Calculated properties

compound, symmetry, theory, DOS at the Fermi level [per eV per atom]
TaZr3Mg2N6, No. 12, r²SCAN, 0.28
CuCo2Y2, No. 71, r²SCAN, 0.52
Ca2AgZn3, Cm, r²SCAN, 0.55
W6Nb5Ta, No. 71, r²SCAN, 0.63